DFT results

We ran OFR2 on a (100) slab of AlLa2Si [P21/m] (film 5.8 angstroms in thickness) and found that its electron work function is 3.30 eV.
We ran HSE06 on a (11-20) slab of Al3CuTi4 [R3m] (film 4.3 angstroms in thickness) and found that its electron work function is 3.74 eV.
We ran HSE06 on a (110) slab of Zr8N2O3 [C2/m] (film 5.5 angstroms in thickness) and found that its electron work function is 3.16 eV.
We ran r2SCAN on a (110) film of HfZrCSi (about 12 Å thick (on the ordered crystal's own axes)) and found that its electron work function is 4.65 eV.
When a (001) slab of ZrSc2N3 [Immm] (film 19.1 angstroms in thickness) is calculated with r2SCAN, the electron work function is 2.10 eV.
We ran AM05 on a (10-10) slab of Al2In3Ti3 [P-62m] (film 19.2 angstroms in thickness) and found that its electron work function is 3.52 eV.
We ran r2SCAN on a (10-10) slab of Ga2Au2MgSr [P-3m1] (film 15.4 angstroms in thickness) and found that its electron work function is 4.34 eV.
When a (100) slab of PtFe2Ta [I-4m2] (film 5.6 angstroms in thickness) is calculated with r2SCAN, the electron work function is 4.57 eV.
When a (100) slab of orthorhombic Cu3Ge (film 6.2 angstroms in thickness) is calculated with r2SCAN, the electron work function is 4.78 eV. When Cu3Ge (ε1 (orthorhombic), Pmmn) is measured, the work function is 4.47 eV (film, epitaxial on c-plane sapphire, twinned, average over surface, KPFM).
We ran GAM on a (100) slab of V3C (thickness ≈ 8 Å, W substituted for the outermost V) and found that its electron work function is 4.60 eV.
We ran PBEsol on a (10-10) slab of Sn3Ni2RhSc3 (approximately 13 Å thick, indexed in the ordered unit cell, with Ti on the outermost Sc sites) and found that its electron work function is 4.26 eV.
When a neutral vacancy on the hafnium sublattice in a sheet of TiZrHf2Te8 (36-atom host supercell) is calculated with HSE06, the electron work function is 5.51 eV.
We ran PBEsol on the (100) surface of LaCuNiGe2 [I-4m2] (4.2 Å film) and found that its electron work function is 3.94 eV.
We ran HSE06 on a (111) slab of Ti3Te [Pm-3m] (film 7.1 angstroms in thickness) and found that its electron work function is 3.73 eV.
We ran r2SCAN+D3(BJ)-ATM on a (100) slab of NbTi2CN2 [I4mm] (film 6.1 angstroms in thickness) and found that its electron work function is 3.36 eV.
We ran r2SCAN on a (110) slab of Ta2TiC2 [C2/c] (film 8.8 angstroms in thickness) and found that its electron work function is 3.72 eV.
When a (110) slab of SnZnCa [F-43m] (film 11.7 angstroms in thickness) is calculated with optB88-vdW, the electron work function is 3.76 eV.
We ran MS0 on a (10-10) slab of BiNaK2 [P63/mmc] (film 14.8 angstroms in thickness) and found that its electron work function is 2.43 eV.
When a (100) film of CoPt2Ni (about 9 Å thick ({110} on the underlying tetragonal axes), with Ru for the outermost Pt) is calculated with HISS (remark: doubtful), the electron work function is 4.54 eV.
We ran r2SCAN on a (0001) slab of Ni2CoFe2 [R-3m] (film 10.1 angstroms in thickness) and found that its electron work function is 4.68 eV.
When the (110) surface of MgGa2 [I4/mmm] (4.3 Å film) is calculated with PBEsol, the electron work function is 4.15 eV.
We ran LDA on a (100) slab of Hg5Mn2 [P4/mbm] (film 14.6 angstroms in thickness) and found that its electron work function is 2.90 eV.
When a (001) slab of AlGa2InIrCa [Pmma] (film 14.2 angstroms in thickness) is calculated with r2SCAN, the electron work function is 3.14 eV.
We ran PBEsol on the (11-20) surface of AlGeP [P3m1] (5.9 Å film) and found that its electron work function is 5.09 eV.
When a (100) slab of Zn2Zr4S [C2/m] (film 4.4 angstroms in thickness) is calculated with vdW-DF3-opt2, the electron work function is 3.84 eV.
We ran r2SCAN on a (11-20) slab of Co2RhMo [P3m1] (film 6.6 angstroms in thickness) and found that its electron work function is 4.22 eV.
When a 2D sheet of Hf3SSe2Te3 [R3] (1-layer-thick film) is calculated with rev-vdW-DF2, the electron work function is 4.88 eV.
We ran MS-PBEl on the (001) surface of ZrFe4Si2 [P42/mnm] (9.2 Å film) and found that its electron work function is 4.41 eV.
We ran LDA on the (11-20) surface of LaCu2P2 [P-3m1] (7.9 Å film) and found that its electron work function is 4.16 eV.
We ran BEEF-vdW on the (110) surface of TiFe2Si [Fm-3m] (9.9 Å film) and found that its electron work function is 4.58 eV.
We ran r2SCAN on a (100) slab of IrThSi3 [I4mm] (film 8.5 angstroms in thickness) and found that its electron work function is 4.07 eV.
We ran r2SCAN on a (11-20) slab of Ga4PdIr2Ba [R-3m] (film 10.6 angstroms in thickness) and found that its electron work function is 3.81 eV.